| crystal | space group | case | theory | remark | result |
|---|---|---|---|---|---|
| ordered WS1.5Se0.5 | P-3m1 | P-3m1 order with 5% unlike pairs | SevenNet-l3i5 (machine-learned potential) | doubtful: it includes the strain energy of another functional's geometry | formation energy -0.7 eV atom⁻¹ |
| TiNb3Cu6Al2 | P-3m1 | - | PET-OMat-S (machine-learned potential) | - | bulk modulus K 148 GPa |